compound & space group & case & theory & remark & CO adsorption energy (RPA) [eV] \\
\hline
Nb2RuPt & P4/mmm & (111) surface, sites: 2 & RPA, on RPBE's structures & - & -1.70 \\
ZrVGe & No. 139 & (001)-oriented surface, sites: 2 & RPA, on RPBE's structures & - & -1.18 \\
IrAlSi & No. 38 & (120)-oriented surface & RPA, on RPBE's structures & - & -1.58 \\
V4Pt2C3 & No. 164 & (0001)-oriented surface, sites: 2 & RPA, on RPBE's structures & - & -0.76 \\
CoNi3Ge4 & No. 6 & (010)-oriented surface, sites: 2 & RPA, on RPBE's structures & - & -1.18 \\
PtGa & P63/mmc & (10-10) surface, sites: 2 & RPA, on RPBE's structures & - & -0.13 \\
Ni2ZnGe3 & No. 20 & (110)-oriented surface & RPA, on RPBE's structures & - & -1.23 \\
Rh2TiSn & P4/mmm & (111) surface, sites: 2 & RPA, on RPBE's structures & - & -0.83 \\
ZrIrPt2 & No. 123 & (111)-oriented surface, sites: 2 & RPA, on RPBE's structures & - & -1.95 \\
Nb4MoGe3 & I4/mcm & (110) surface & RPA, on RPBE's structures & - & -2.56 \\
Pd3B2 & No. 167 & (01-12)-oriented surface, sites: 1 & RPA, on RPBE's structures & - & -0.70 \\
TiRh3Al2 & Cmmm & (001) surface, sites: 2 & RPA, on RPBE's structures & - & -0.63 \\
NiIr2Ge6 & No. 71 & (101)-oriented surface, sites: 2 & RPA, on RPBE's structures & - & -0.63 \\
Mg5Rh2Pd & I4/mmm & (100) surface & RPA, on RPBE's structures & - & -1.74 \\
Cu3TiTe4 & No. 215 & (100)-oriented surface, sites: 2 & RPA, on RPBE's structures & relaxed again to a volume 14% larger than its try's & -0.94 \\
pyrite IrTe2 & - & (100)-oriented surface, sites: 2 & RPA, on RPBE's structures & - & -1.08 \\